InGaAs2 (#156) / HSE12s / volume: 25.5 Å³ per atom
Ga4AlP5 (#119), at a pressure of 1.5 GPa / WC / calculated band gap: 1.45 eV